compound; symmetry; functional; result
Cu5La4Sb8; P4mm; DFT-r2SCAN; "states at the Fermi level per eV per atom of its element (La 5d) 0.15; states at the Fermi level per eV per atom of its element (La 4f) 0.071; states at the Fermi level per eV per atom of its element (Cu 3d) 0.057; states at the Fermi level per eV per atom of its element (Sb 5s) 0.025; states at the Fermi level per eV per atom of its element (Sb 5p) 0.24"
TaInSe2; P-6m2; DFT-r2SCAN; "states at the Fermi level per eV per atom of its element (In 5s) 0.14; states at the Fermi level per eV per atom of its element (In 5p) 0.24; states at the Fermi level per eV per atom of its element (Ta 5d) 0.82; states at the Fermi level per eV per atom of its element (Se 4p) 0.13"
Zn7Pt4La3; C2/m; DFT-r2SCAN; "states at the Fermi level per eV per atom of its element (La 5d) 0.88; states at the Fermi level per eV per atom of its element (La 4f) 0.12; states at the Fermi level per eV per atom of its element (Pt 5d) 0.18; states at the Fermi level per eV per atom of its element (Zn 3d) 0.008"
CaCu5-type Cu5Y; -; DFT-r2SCAN; "states at the Fermi level per eV per atom of its element (Y 4d) 0.84; states at the Fermi level per eV per atom of its element (Cu 3d) 0.13"
Cu2Fr3Cl6; I4/mmm; r2SCAN+rVV10; "states at the Fermi level per eV per atom of its element (Cu 3d) 0.45; states at the Fermi level per eV per atom of its element (Cl 3p) 0.074"
In2Hg2ClF; Pmc21; r2SCAN+rVV10; "states at the Fermi level per eV per atom of its element (Hg 5d) 0.002; states at the Fermi level per eV per atom of its element (In 5s) 0.053; states at the Fermi level per eV per atom of its element (In 5p) 0.052; states at the Fermi level per eV per atom of its element (Cl 3p) 0.029; states at the Fermi level per eV per atom of its element (F 2p) 0.009"
Ga2Ir2MgSr; P-3m1; DFT-r2SCAN; "states at the Fermi level per eV per atom of its element (Sr 4d) 0.27; states at the Fermi level per eV per atom of its element (Ir 5d) 0.31; states at the Fermi level per eV per atom of its element (Ga 4s) 0.049; states at the Fermi level per eV per atom of its element (Ga 4p) 0.36"
Rh4MgY2As3; P-4m2; DFT-r2SCAN; "states at the Fermi level per eV per atom of its element (Y 4d) 0.50; states at the Fermi level per eV per atom of its element (Rh 4d) 0.35; states at the Fermi level per eV per atom of its element (As 4s) 0.021; states at the Fermi level per eV per atom of its element (As 4p) 0.26"
Pt3IrSc2Si4; P-4m2; DFT-r2SCAN; "states at the Fermi level per eV per atom of its element (Sc 3d) 0.81; states at the Fermi level per eV per atom of its element (Ir 5d) 0.26; states at the Fermi level per eV per atom of its element (Pt 5d) 0.15; states at the Fermi level per eV per atom of its element (Si 3p) 0.24"
Sc2CBi; P63/mmc; DFT-r2SCAN; "states at the Fermi level per eV per atom of its element (Sc 3d) 0.40; states at the Fermi level per eV per atom of its element (C 2p) 0.015; states at the Fermi level per eV per atom of its element (Bi 6s) 0.011; states at the Fermi level per eV per atom of its element (Bi 6p) 0.23"
Ta4LaO12; Im-3m; DFT-r2SCAN; "states at the Fermi level per eV per atom of its element (La 5d) 0.006; states at the Fermi level per eV per atom of its element (La 4f) 0.014; states at the Fermi level per eV per atom of its element (Ta 5d) 0.006; states at the Fermi level per eV per atom of its element (O 2p) 0.27"
BaSr2Zn9; R-3m; DFT-r2SCAN; "states at the Fermi level per eV per atom of its element (Ba 5d) 0.76; states at the Fermi level per eV per atom of its element (Sr 4d) 0.75; states at the Fermi level per eV per atom of its element (Zn 3d) 0.007"